r2SCAN meta-GGA gives Ag3HgVO4 (space group P1, No. 1) a formation enthalpy of -1.2 eV/atom.
r²SCAN, from the optical spectrum predicts that Li12Ca2La2Te3 (space group P4/nmm) has a conduction-electron plasma energy of 3.09 eV.
r²SCAN+rVV10 predicts that a (001) slab of Si3B4O12 (space group C2, No. 5) has an E_vac − E_VBM of 8.2 eV.
HSE06 hybrid DFT predicts that CuTeSeI (space group P2_1/c, No. 14) has a calculated energy band gap of 1.4 eV.